Calculated properties

Compound & System & Functional & Widening of the opening (mean in-plane move of the nearest atoms away from the guest) [Å] & Largest displacement of an atom of the sheet [Å] & Deformation energy of the sheet [eV] & Net spin moment [μB] \\
\hline
free-standing porous graphene (one hexagon of six atoms removed, all 6 edge atoms singly H-terminated) with one H$_{2}$ molecule on it & TS geometry for crossing the membrane & r2SCAN+rVV10 & 0.03 & 0.58 & 0.08 & 0.00 \\
one Cl2 molecule on free-standing monolayer h-BN with a four-atom hole (one N and its three neighbours) whose 6 rim atoms are replaced by O & at the transition state for passing through & r2SCAN+rVV10 & 0.07 & 0.69 & 0.48 & 0.00 \\